Calculated properties

With HSE06 on r2SCAN+rVV10 geometries, we obtain for the non-polar Pbcn phase of Hf₀.₅Zr₀.₅O₂ with 6.25% of the cations replaced by Ti (epitaxially strained to the (111) plane of the polar phase at +3% biaxial strain, in its own lowest-energy orientation, single Hf₁₅Zr₁₅Ti₂O₆₄ SQS) (remark: not checked against measurements) a total energy difference with respect to the Pca2_1 ferroelectric film of -14.8 meV per formula unit.
With r2SCAN+rVV10, we obtain for the antipolar Pbca phase of Hf₀.₅Zr₀.₅O₂ with Al substituted on 6.25% of the cation sites and 1.56% of the O sites vacant for charge compensation (epitaxially strained to the (111) plane of the polar phase at +1% biaxial strain, in its own lowest-energy orientation, single Hf₁₅Zr₁₅Al₂O₆₃ SQS) (remark: not checked against measurements) a total energy difference with respect to the Pca2_1 ferroelectric film of 0.3 meV per formula unit.
Calculations on monoclinic P21/c HfO₂ with 3.12% cation-site Ba doping and 1.56% of O sites vacant for charge compensation (epitaxially strained to the (111) plane of the polar phase at +2% biaxial strain, in its own lowest-energy orientation, single Hf₃₁BaO₆₃ SQS) with LDA (remark: not checked against measurements) yield a total energy difference with respect to the Pca2_1 ferroelectric film of -12.0 meV per formula unit.
Calculations on o-HfO₂ (Pca2₁, polar) (in-plane cell vectors of the polar phase's (101) plane scaled by -1% biaxial strain, own orientation of lowest energy) with LDA (remark: not checked against measurements) yield a total energy difference with respect to the Pca2_1 ferroelectric film of 0.0 meV per formula unit.
Calculations on antipolar orthorhombic Pbca ZrO₂ with a titanium cation fraction of 6.25% (epitaxially strained to the (001) plane of the polar phase at +3% biaxial strain, in its own lowest-energy orientation, single Zr₃₀Ti₂O₆₄ SQS) with HSE06 on r2SCAN+rVV10 geometries (remark: not checked against measurements) yield a total energy difference with respect to the Pca2_1 ferroelectric film of 20.1 meV per formula unit.
With LDA, we obtain for the antipolar Pbca phase of ZrO₂ with Ba substituted on 3.12% of the cation sites and 1.56% of the O sites vacant for charge compensation (epitaxially strained to the (111) plane of the polar phase at -2% biaxial strain, in its own lowest-energy orientation, single Zr₃₁BaO₆₃ SQS) (remark: not checked against measurements) a total energy difference with respect to the Pca2_1 ferroelectric film of -25.0 meV per formula unit.
Calculations on cerium-doped ZrO₂ in the polar Pca2_1 phase, Ce on 6.25% of cation sites (epitaxially strained to the (111) plane of the polar phase at +3% biaxial strain, in its own lowest-energy orientation, single Zr₃₀Ce₂O₆₄ SQS) with HSE06 on r2SCAN+rVV10 geometries (remark: not checked against measurements) yield a total energy difference with respect to the Pca2_1 ferroelectric film of 0.0 meV per formula unit.
With r²SCAN, we obtain for antipolar orthorhombic Pbca Hf₀.₅Zr₀.₅O₂ with a silicon cation fraction of 6.25% (epitaxially strained to the (111) plane of the polar phase at -2% biaxial strain, in its own lowest-energy orientation, single Hf₁₅Zr₁₅Si₂O₆₄ SQS) (remark: not checked against measurements) a total energy difference with respect to the Pca2_1 ferroelectric film of 13.9 meV per formula unit.